Simulation summary

Q: What does GGA-PBEsol give for 2H-carborundum (input structure: wurtzite (B4))?
A: The energy per atom referenced to the P63mc structure is 3.38 meV per atom.